Calculated properties

With DFT-PBEsol, we obtain for Au2CdSeSnTe3 (space group Cm) a θD^el of 144.4 K.

Calculations on CuScY2 (space group P4mm) with DFT-PBEsol yield a θD^el of 265.4 K.

With DFT (r2SCAN), we obtain for Al4NiPt (space group Cmmm) a θD^el of 321.6 K.

With hybrid DFT (HSE06), we obtain for MoRhTa6 (space group Cmmm) a θD^el of 262.6 K.

Calculations on CsHgLiSe2 (space group I-4m2) with DFT-PBEsol yield a θD^el of 170.3 K.

With DFT (r2SCAN), we obtain for Sr2Cu2In (space group Immm) a θD^el of 219.6 K.

Calculations on ZnScS2 (space group R-3m) with DFT-PBEsol yield a θD^el of 428.9 K.

With DFT-PBEsol, we obtain for SnZnZr2 (space group I4/mmm) a θD^el of 316.8 K.

With DFT-PBEsol, we obtain for In3As2Sb (space group Cmc21) a θD^el of 216.8 K.

Calculations on Rb2Pb2STe2 (space group C2/m) with MACE-MPA-0 (machine-learned potential) yield a θD^el of 83.52 K.

With DFT-PBEsol, we obtain for CuLa2PtZn4 (space group Amm2) a θD^el of 234.6 K.

With DFT-PBEsol, we obtain for CsF6TlZr (space group P312) a θD^el of 131.3 K.